Computed values

[transition-state theory on ωB97M-V//r²SCAN+rVV10] amorphous Si3N4 with 4.3 NH2 and 4.3 NH per nm², reaction [CHO2]* + Hf(NMe2)4 → NMe2* + [CHO2]Hf(NMe2)3 (Hf(NMe2)4 = tetrakis(dimethylamido)hafnium) at a full inhibitor layer of HCOOH (bound by HCOOH + NH2* → CHO2* + NH3; 4.3 per nm²), 1.16 nm² cell, gas at 10 Pa (remark: not checked against measurements; an unconfirmed saddle; its edge-sharing tetrahedra may be unusually reactive; one patch of a glass that a learned potential made; other bonds change too; the slab has a lower form; with estimated vibrations): log10 of the net turnover frequency in s⁻¹ at 150 °C, neglecting competing reactions = -2.4, log10 of the net turnover frequency in s⁻¹ at 250 °C, neglecting competing reactions = -3.0, log10 of the net turnover frequency in s⁻¹ at 350 °C, neglecting competing reactions = -3.3
[transition-state theory on r²SCAN+rVV10] a-SiO₂ with a surface OH coverage of 4.1 per nm², reaction [C5H12O2Si]H* + RuO4 → [C5H12O2Si]ORuO2(OH)* at a full inhibitor layer of trimethoxy(propyl)silane (bound by Si(nPr)(OMe)3 + H* → SiC5H13O2* + CH4O; 2.8 per nm²), 1.45 nm² cell, gas at 10 Pa (remark: not checked against measurements; an unconfirmed saddle; one patch of a glass that a learned potential made; the product can fall back, so it assumes a further step that takes 1 s; the slab has a lower form; with estimated vibrations): log10 of the net turnover frequency in s⁻¹ at 150 °C, neglecting competing reactions = -3.9, log10 of the net turnover frequency in s⁻¹ at 250 °C, neglecting competing reactions = -3.0, log10 of the net turnover frequency in s⁻¹ at 350 °C, neglecting competing reactions = -3.3
[transition-state theory on rev-vdW-DF2//r²SCAN+rVV10] bare W(110) surface, reaction [C2H5O]* + HfCp2Me2 → Me* + [C2H5O]Hf(C5H5)2Me (HfCp2Me2 = bis(cyclopentadienyl)dimethylhafnium) at a full inhibitor layer of ethanol (bound by EtOH → C2H5O* + ½ H2; 6.7 per nm²), 1.48 nm² cell, gas at 10 Pa (remark: not checked against measurements; a higher saddle may lie on the way; an inhibitor lifts off the surface, over an unknown barrier; from a constrained structure, not a true saddle; includes a rearrangement of the surface; the separated products may be too high; the top may be a constrained point on the way into the layer; with estimated vibrations): log10 of the net turnover frequency in s⁻¹ at 150 °C, neglecting competing reactions = -26.6, log10 of the net turnover frequency in s⁻¹ at 250 °C, neglecting competing reactions = -22.3, log10 of the net turnover frequency in s⁻¹ at 350 °C, neglecting competing reactions = -19.3
[transition-state theory on r²SCAN+rVV10] bare Ru(0001) surface, reaction Hf(MeCp)2Me(OMe) → C14H19HfO* + H* (by C-H scission; Hf(MeCp)2Me(OMe) = methoxo(methyl)bis(methylcyclopentadienyl)hafnium) at a full inhibitor layer of (dimethylamino)trimethylsilane (bound by SiMe3(NMe2) → SiC5H14N* + ½ H2; 1.9 per nm²), less one molecule per cell,, 1.57 nm² cell, gas at 10 Pa (remark: not checked against measurements; an unconfirmed saddle; other bonds change too; the inhibitors move aside, over an unknown barrier; with estimated vibrations): log10 of the net turnover frequency in s⁻¹ at 150 °C, neglecting competing reactions = 4.1, log10 of the net turnover frequency in s⁻¹ at 250 °C, neglecting competing reactions = 4.1, log10 of the net turnover frequency in s⁻¹ at 350 °C, neglecting competing reactions = 4.0
[transition-state theory on optB88-vdW//r²SCAN+rVV10] a-Al₂O₃ with a surface OH coverage of 7.2 per nm², reaction O-H* + MoOCl4 → O-MoOCl3* + HCl at a full inhibitor layer of ethanol (bound by EtOH + OH* → C2H5O* + H2O; 5.4 per nm²), 1.11 nm² cell, gas at 10 Pa (remark: not checked against measurements; an unconfirmed saddle; one patch of a glass that a learned potential made; the separated products may be too high; the slab has a lower form; with estimated vibrations): log10 of the net turnover frequency in s⁻¹ at 250 °C, neglecting competing reactions = 1.5, log10 of the net turnover frequency in s⁻¹ at 400 °C, neglecting competing reactions = 1.1, log10 of the net turnover frequency in s⁻¹ at 550 °C, neglecting competing reactions = 1.0